Simulation summary

crystal & symmetry & case & method & result \\
\hline
tetragonal Ca$_2$AuMg intermetallic & P4/mmm, tetragonal & at the lattice parameters of Ca$_2$AuAg & r²SCAN & mean nearest-neighbour (NN) spacing 3.151 angstrom; mean bond length between the Mg site and its 8 nearest neighbours 3.151 angstrom \\
monoclinic Cu$_4$AgIn intermetallic & C2/m, monoclinic & at the lattice parameters of Au$_4$AgIn & PBEsol & mean nearest-neighbour (NN) spacing 2.711 angstrom; mean bond length between the Cu site and its 12 nearest neighbours 2.909 angstrom \\
orthorhombic La$_3$YBi$_4$ intermetallic & Cmmm, orthorhombic & sheared by +2.25% between the [100] and [001] axes & r²SCAN & mean nearest-neighbour (NN) spacing 3.235 angstrom; shortest La–neighbor distance in the first coordination shell 3.254 angstrom; distance from lanthanum to the furthest atom in its first coordination sphere 3.382 angstrom \\
AlPbO3 & P-31m & +1% uniaxial strain along [11-20], other dimensions held & HSE06 & mean nearest-neighbour (NN) spacing 1.934 angstrom; shortest Pb–neighbor distance in the first coordination shell 2.070 angstrom; distance from lead to the furthest atom in its first coordination sphere 2.071 angstrom \\
rhombohedral V$_3$Nb$_3$Pt$_2$ intermetallic & R32, rhombohedral & at the lattice parameters of Ta$_3$Nb$_3$Pt$_2$ & r²SCAN & mean nearest-neighbour (NN) spacing 2.651 angstrom; mean bond length between the V site and its 14 nearest neighbours 2.994 angstrom \\
orthorhombic lutetium rhodium antimonide Lu$_2$Rh$_2$Sb & Immm, orthorhombic & at the lattice parameters of La$_2$Rh$_2$Sb & r²SCAN & mean nearest-neighbour (NN) spacing 2.857 angstrom; mean bond length between the Lu site and its 15 nearest neighbours 3.419 angstrom \\
orthorhombic TiRhPdAg intermetallic & Pmmm, orthorhombic & at the lattice parameters of ZrRhPdAg & r²SCAN & mean nearest-neighbour (NN) spacing 2.754 angstrom; mean bond length between the Ti site and its 12 nearest neighbours 2.852 angstrom \\
orthorhombic Sr$_2$Pt$_2$Al intermetallic & Immm, orthorhombic & at the lattice parameters of Sr$_2$Pt$_2$Sn & r²SCAN & mean nearest-neighbour (NN) spacing 2.889 angstrom; mean bond length between the Al site and its 4 nearest neighbours 2.656 angstrom \\
cubic YAu$_2$In intermetallic & Fm$\bar{3}$m, cubic & at the lattice parameters of ZrAu$_2$In & r²SCAN & mean nearest-neighbour (NN) spacing 2.932 angstrom; mean bond length between the Y site and its 8 nearest neighbours 2.932 angstrom \\
monoclinic CsRbPb$_2$STe$_2$ & Cm, monoclinic & sheared by +3.6% between the [001] and [010] axes & r²SCAN & mean nearest-neighbour (NN) spacing 3.058 angstrom; shortest S–neighbor distance in the first coordination shell 2.714 angstrom; distance from sulfur to the furthest atom in its first coordination sphere 2.718 angstrom \\
In4Sn & C2/m & +1.5% biaxial strain in the (001) plane, other dimensions held & r²SCAN & mean nearest-neighbour (NN) spacing 3.273 angstrom; shortest In–neighbor distance in the first coordination shell 3.262 angstrom \\
tetragonal calcium rhodium cobalt phosphide CaRhCoP$_2$ & I$\bar{4}$m2, tetragonal & sheared by +4.5% between the [110] and [001] axes & r²SCAN & mean nearest-neighbour (NN) spacing 2.432 angstrom; shortest Rh–neighbor distance in the first coordination shell 2.305 angstrom; distance from rhodium to the furthest atom in its first coordination sphere 2.329 angstrom \\
hexagonal niobium titanium boride NbTiB$_4$ & P6/mmm, hexagonal & at the lattice parameters of ZrTiB$_4$ & r²SCAN & mean nearest-neighbour (NN) spacing 2.013 angstrom; mean bond length between the Nb site and its 12 nearest neighbours 2.500 angstrom \\
cubic LuZn intermetallic & Pm$\bar{3}$m, cubic & at the lattice parameters of ZrZn & r²SCAN & mean nearest-neighbour (NN) spacing 2.878 angstrom; mean bond length between the Lu site and its 8 nearest neighbours 2.878 angstrom \\
tetragonal Mo$_3$GeSi$_2$ & P4/mmm, tetragonal & at the lattice parameters of Ru$_3$GeSi$_2$ & r²SCAN & mean nearest-neighbour (NN) spacing 2.541 angstrom; average distance from the Mo site to its first coordination shell 2.687 angstrom \\
rhombohedral TaNbCo$_3$Cu intermetallic & R3m, rhombohedral & under biaxial strain of +3% in the (0001) plane, other dimensions fixed & r²SCAN & mean nearest-neighbour (NN) spacing 2.500 angstrom; shortest Nb–neighbor distance in the first coordination shell 2.706 angstrom; distance from niobium to the furthest atom in its first coordination sphere 2.980 angstrom \\